formula & symmetry & functional & distance to the next valence band of its spin [eV] \\
\hline
C2H8Co2O8P2 & P21/c & r²SCAN+rVV10 & 0.00 \\